First-principles data

## Hf4Mn (space group I4/m), (110) surface, 10.9 Å film
DFT (PBEsol) results
calculated band gap: 0.00 eV

## LuF3 (space group Pm-3m, No. 221), neutral interstitial lutetium (Lu_i), supercell of 32 atoms
r2SCAN+D3(BJ)-ATM results
remark: doubtful: the result may have an error that comes from the set-up or the analysis
largest spin moment on one atom: 0.118 μB

## MgNiO2 (space group Pmmm), Fe substituting for Ni, 1 in 8
hybrid DFT (HSE06) results
calculated gap between filled and empty levels: 2.905 eV
net spin moment of the cell: 2 μB
largest spin moment on one atom: 3.532 μB

## GdNiO3 (space group Pnma)
hybrid DFT (HSE06) results
calculated band gap: 0.00 eV

## Al2Se3 (space group P3m1, No. 156), two-dimensional crystal, 1-layer-thick film
DFT (LDA) results
remark: doubtful
electron affinity: 5.34 eV

## La2Pd3IrSn4 (space group P-4m2, No. 115), neutral tin monovacancy (V_Sn) (site 1 of 3), supercell of 30 atoms
hybrid DFT (HSE06) results
remark: doubtful: the cell's symmetry or starting geometry may have kept it from a lower structure
density of states within about 0.4 eV of the Fermi level: 0.526 states/eV per atom

## Ni5GaAs (space group P4/mmm, No. 123), substitutional silicon impurity at the arsenic site (Si_As), sublattice concentration 1/4
hybrid DFT (HSE06) results
substitution energy: -0.12 eV

## Ta2WAu (space group Ama2, No. 40)
hybrid DFT (HSE06) results
calculated band gap: 0.00 eV